Simulation summary

We ran r²SCAN on YAu4Bi [P6/mmm] and found that its closest Au–Au contact distance is 2.78 Å, its shortest Y–Au distance is 3.16 Å and its shortest Y–Bi distance is 3.21 Å.
When HfTiMn4 [R3m] is calculated with r²SCAN, the closest Mn–Mn contact distance is 2.46 Å, the shortest Ti–Mn distance is 2.85 Å and the shortest Hf–Mn distance is 2.86 Å.
When PbGa4S7 [No. 7] is calculated with r²SCAN, the shortest Ga–S distance is 2.23 Å and the shortest Pb–S distance is 2.76 Å.
We ran r²SCAN on Ni3PdPt3 [No. 148] and found that its shortest Ni–Pt distance is 2.56 Å and its shortest Ni–Pd distance is 2.60 Å.
We ran r²SCAN on calcium hexaaluminate [No. 186] and found that its shortest Al–O distance is 1.75 Å and its shortest Ca–O distance is 2.62 Å.
When KAg3VSe4 [P-43m] is calculated with r2SCAN+rVV10, the shortest V–Se distance is 2.38 Å, the shortest Ag–Se distance is 2.64 Å and the shortest K–Se distance is 3.10 Å.
We ran r²SCAN on FeCo4Ni7 [No. 2] and found that its closest Co–Co contact distance is 2.43 Å, its shortest Co–Ni distance is 2.43 Å, its closest Ni–Ni contact distance is 2.44 Å and its shortest Fe–Ni distance is 2.46 Å.
When Y5Sb4Se [No. 139] is calculated with r2SCAN+rVV10, the shortest Y–Se distance is 2.97 Å and the shortest Y–Sb distance is 3.00 Å.
We ran r²SCAN on Hf2AsN [P63/mmc] and found that its shortest Hf–N distance is 2.30 Å and its shortest Hf–As distance is 2.70 Å.
We ran r2SCAN+rVV10 on PON3H6 [No. 14] and found that its shortest N–H distance is 1.02 Å and its shortest P–O distance is 1.50 Å.
We ran r²SCAN on YCu2GaGe [No. 129] and found that its shortest Cu–Ge distance is 2.34 Å, its shortest Cu–Ga distance is 2.45 Å and its shortest Y–Ge distance is 3.07 Å.
We ran r²SCAN on Ti5Pd [No. 123] and found that its shortest Ti–Pd distance is 2.73 Å and its closest Ti–Ti contact distance is 2.80 Å.
We ran r²SCAN on Rb2OsF6 [No. 164] and found that its shortest Os–F distance is 1.95 Å and its shortest Rb–F distance is 2.93 Å.
When IrZnSn [No. 129] is calculated with r²SCAN, the shortest Ir–Zn distance is 2.64 Å and the shortest Zn–Sn distance is 2.68 Å.
We ran r²SCAN on Sr5Ag3 [No. 140] and found that its closest Ag–Ag contact distance is 2.84 Å and its shortest Sr–Ag distance is 3.36 Å.
When MnAuBr4 [No. 2] is calculated with r2SCAN+U+rVV10, the shortest Au–Br distance is 2.47 Å and the shortest Mn–Br distance is 2.56 Å.
We ran r²SCAN on Be2B24C [No. 21] and found that its shortest B–C distance is 1.63 Å, its closest B–B contact distance is 1.67 Å, its shortest Be–B distance is 1.91 Å and its shortest Be–C distance is 1.92 Å.
We ran r²SCAN on Au9InBi2 [P-1] and found that its closest Au–Au contact distance is 2.76 Å, its shortest Au–In distance is 2.79 Å and its shortest Au–Bi distance is 2.96 Å.
We ran r²SCAN on Sm5Ir2O12 [C2/m] and found that its shortest Ir–O distance is 1.95 Å and its shortest Sm–O distance is 2.35 Å.
We ran r²SCAN on TaP4 [C2/c] and found that its closest P–P contact distance is 2.21 Å and its shortest Ta–P distance is 2.46 Å.
When La3PtIn11 [No. 123] is calculated with r²SCAN, the shortest Pt–In distance is 2.81 Å, the closest In–In contact distance is 2.99 Å and the shortest La–In distance is 3.31 Å.
When Bi4(P2S6)3 [No. 14] is calculated with r2SCAN+rVV10, the shortest P–S distance is 2.02 Å and the shortest Bi–S distance is 2.67 Å.
When ruthenium monoboride [No. 71] is calculated with r²SCAN, the closest B–B contact distance is 1.81 Å and the shortest Ru–B distance is 2.13 Å.
We ran r²SCAN on Rh4Si3Sb [No. 6] and found that its shortest Rh–Si distance is 2.37 Å and its shortest Rh–Sb distance is 2.55 Å.